Computed values

With rev-vdW-DF2, we obtain for an isolated sheet of ordered GeS0.5Se0.5 (P21/m, no. 11) (1-layer) a ΔH_f of -0.19 eV/atom.
With optB86b-vdW, we obtain for LaPd2As2 (I4/mmm) (remark: doubtful: it includes the strain energy of another functional's geometry) a ΔH_f of -0.90 eV/atom.
Calculations on the tantalum niobium nitride Ta2NbN3 (P-62m, no. 189) with PBEsol yield a ΔH_f of -1.37 eV/atom.
With LDA, we obtain for CsPbCl3 (Pnma) a ΔH_f of -1.70 eV/atom.
Calculations on an isolated sheet of Zr3SeS5 with PBEsol yield a ΔH_f of -1.55 eV/atom.
With MACE-MPA-0 (machine-learned potential), we obtain for HfZr2CN2 (Immm, no. 71) a ΔH_f of -1.55 eV/atom.
Calculations on Mg6As2BiSb (Fmm2) with r²SCAN+rVV10 (remark: doubtful: it includes the strain energy of another functional's geometry) yield a ΔH_f of -0.51 eV/atom.
Calculations on LaSiGeTaO8 (I-4m2, no. 119) with PBE yield a ΔH_f of -2.54 eV/atom.
Calculations on Sn2Ge3 (Cm) with PET-OMat-S (machine-learned potential) yield a ΔH_f of 0.05 eV/atom.
Calculations on the scandium gallium oxide ScGaO3 (C2/m, no. 12) with PBE (remark: doubtful: it includes the strain energy of another functional's geometry) yield a ΔH_f of -2.64 eV/atom.
With SevenNet-l3i5 (machine-learned potential), we obtain for LuYIr6B2C2 (P-6m2, no. 187) a ΔH_f of -0.29 eV/atom.
With MACE-MPA-0 (machine-learned potential), we obtain for PdNiGeSi (Pmn21) a ΔH_f of -0.41 eV/atom.
With rVV10, we obtain for ordered Sn0.5Ge0.5Bi2Te4 (P-1, no. 2) a ΔH_f of -0.22 eV/atom.
With RPBE+D3, we obtain for ordered InAl0.5Ga0.5O3 (R3, no. 146) a ΔH_f of -1.85 eV/atom.
Calculations on ordered In0.2Ga0.4Al0.4Sb (Cm, no. 8) with SevenNet-l3i5 (machine-learned potential) yield a ΔH_f of -0.14 eV/atom.
Calculations on Rb2SBr3I3 (R3m, no. 160) with PW91 (remark: doubtful: it includes the strain energy of another functional's geometry) yield a ΔH_f of -0.81 eV/atom.